Computed values

PBEsol+U predicts that SrNiTeO₆ (space group P312) has a mean high-frequency relative permittivity of 5.224 and a long-wavelength refractive index n_∞ averaged over polarisation directions of 2.286.

DFT (PBEsol) gives Fr₂Li₂ZnHgSe₄ (space group C222) (remark: doubtful) a mean high-frequency relative permittivity of 6.352 and a long-wavelength refractive index n_∞ averaged over polarisation directions of 2.520.